DFT results

[DFT (PBEsol)] Ag4PdCuSn2 (space group Pm, no. 6), (001) in-plane biaxial strain of -0.75%: N(E) within ~0.2 eV of EF = 0.304 states/eV per atom, energy difference ΔE with respect to the unstrained lattice = 0.834 meV per atom, average in-plane stress (tensile positive) = -0.978 GPa